TASK gives an N vacancy near the Si3N4-on-Si(001) interface after F addition to the defect (distance from interface 1 into the Si: 0.1 Å) (remark: one site in one model; one charge is only metastable; the same calculation in HSE06 missed its lab check) a Fermi energy relative to the Si VBM at which charge states +2 and +1 are equally stable of -0.22 eV and a Fermi energy relative to the Si VBM at which charge states +1 and 0 are equally stable of -0.22 eV.

ωB97M-V//r²SCAN+rVV10 gives the ligand transfer F* + SiHCl(CH3)2 → Cl* + SiHF(CH3)2, which hands Cl to the added Zr atom (originally bonded to 6 F) on β-ZrF4(100) with one added ZrF4 unit (1.54 nm² cell) (remark: r2SCAN+rVV10 missed its lab check on barriers; a lower path may exist) a ΔE‡ relative to the adsorbed state of 0.66 eV, a transition state energy with respect to the separated reactants of -0.02 eV, a reverse barrier from the adsorbed products of 0.90 eV and an effective activation energy E_a,eff (largest uphill climb from any state to a later one, desorption included) of 0.83 eV.

PBEsol ΔSCF on r²SCAN+rVV10 geometries predicts that a C atom (in C8H10O2Ru; bonded to O and Ru; one of 2 alike) of the adsorbed product of the step Ru(dmbd)(CO)3 → Ru(dmbd)(CO)2* + CO (dmbd = 2,3-dimethylbutadiene) on β-Si3N4(0001) surface with 6.0 NH2 and 6.0 NH groups per nm² (surface coverage 0.67 nm⁻²) (remark: its lab check passed, but had no case like this; the product may have lower forms) has a C 1s binding energy (referenced to the vacuum level of the adsorbate-free surface, calibrated to one measured line) of 290.45 eV.

optB88-vdW//r²SCAN+rVV10 gives the reaction [C4H9S]* + Hf(NO3)4 → NO3* + [C4H9S]Hf(NO3)3 at a full inhibitor layer of butanethiol (bound by BuSH → C4H9S* + ½ H2; 5.7 per nm²), less one molecule per cell, on bare Ru(0001) (1.57 nm² cell) (remark: not checked against measurements; from a constrained structure, not a true saddle; the top may be a constrained point on the way into the layer) an E_TS relative to the separated reactants of -0.33 eV.

scalar-relativistic Hartree-Fock predicts that a single gas-phase pair of neutral Ga and Y atoms (head-on impact, CM-frame energies, lowest electronic state obtained) (remark: not checked against measurements) has a minimum approach distance at an energy of 1 eV of 2.226 angstrom, a minimum approach distance at an energy of 3 eV of 2.034 angstrom, a minimum approach distance at an energy of 10 eV of 1.719 angstrom, a minimum approach distance at an energy of 30 eV of 1.405 angstrom, a minimum approach distance at an energy of 100 eV of 1.089 angstrom and a minimum approach distance at an energy of 300 eV of 0.830 angstrom.

scalar-relativistic CCSD(T) predicts that an isolated pair of neutral V and Xe atoms (lowest electronic state found, relative to the separate atoms) (remark: not checked against measurements) has a two-body interaction energy at 1.5 Å separation of 27.27 eV, a two-body interaction energy at 1.6 Å separation of 19.02 eV, a two-body interaction energy at 1.8 Å separation of 9.225 eV, a two-body interaction energy at 2 Å separation of 4.419 eV, a two-body interaction energy at 2.2 Å separation of 2.117 eV and a two-body interaction energy at 2.4 Å separation of 1.063 eV.

r²SCAN+rVV10 with PBEsol's Born charges and ε∞ predicts that rutile TiO2 codoped with 1 Gd_Ti and 1 Ta_Ti per 8 f.u. (lowest-energy configuration found, relaxed to zero stress, space group P1, ideal rutile axes with a ≤ b, single domain at 0 K and constant strain) (remark: this method missed its lab check; the cell is polar, so this may be a frozen ferroelectric's response; undoped rutile TiO2 comes out much too soft) has a relative permittivity ε_r in the b direction from the D–E chord between ±1 MV/cm of 122, an induced polarization ΔP_b at 1 MV/cm (E ∥ b, polarity with the weaker response) of 9.58 μC/cm², a stored energy density ∫E dP from 0 to 1 MV/cm along b, on the stiffer side of the P–E curve of 4.55 J/cm³, an induced polarization ΔP at E = 1 MV/cm in the more polarizable sense of b of 11.80 μC/cm² and an energy-storage density W at E = 1 MV/cm (E ∥ b, softer polarity) of 6.20 J/cm³.

rev-vdW-DF2 with spin-orbit coupling predicts that bilayer HfS2 (antiparallel, AbC AcB stacking) (vertical pressure P_z = 8 GPa, site labels in bottom-up order, uppercase anions) (remark: not checked against measurements) has a vacuum-aligned VBM at Γ (upper-side vacuum) of -6.391 eV, a layer 1 contribution to the VBM (layers counted from the bottom) of 48 %, a layer 2 contribution to the VBM (layers counted from the bottom) of 52 %, a CBM energy at the M point referenced to the top-surface vacuum level of -5.354 eV, a share of the CBM partial charge density in layer 1 from the bottom of 55 % and a share of the CBM partial charge density in layer 2 from the bottom of 45 %.

DFT-HSE06 gives lanthanum substituting for dysprosium in cubic dysprosium oxide (Wyckoff 8a site with 6 O neighbours, mean distance 2.28 Å, chemical potentials set to the elemental phases) (remark: a hybrid suits this metal reservoir poorly; the guest's 4f shell is frozen; not checked against measurements) an energy of defect formation with the Fermi level at the gap centre of 0.59 eV, a stable charge state q at midgap E_F of 0.00 e, a ΔE_f(q = 0) with the Fermi energy at the VBM of 0.59 eV and a ΔE_f(q = -1) with the Fermi energy at the VBM of 5.93 eV.

r²SCAN+rVV10//rev-vdW-DF2 gives CH3CH2C(O)CHCCHC* dissociation to CH3CH2C(O)CHCCC* + H* at the (211) surface of iridium (remark: the same calculation in rev-vdW-DF2 missed its lab check) an activation energy from the adsorbed reactant of 1.11 eV.

B2GP-PLYP-D3(BJ)//ωB97X-D3(BJ) predicts that the gas-phase dissociative electron attachment e⁻ + CH2=C=O → CH2C⁻ + O (parent molecule: ketene) (remark: not checked against measurements) has a 0 K thermochemical threshold energy of 6.82 eV.

DFT-HSE06 predicts that Au on Si's site in alpha-quartz SiO2 in P3221 (net spin 1 μB at charge 0 and 0 μB at charge -1) (remark: the carrier changes its orbital on the way; such barriers missed their lab check, and real ones can be far lower) has a non-radiative hole-capture barrier by Marcus theory, starting from charge state -1 of 0.39 eV.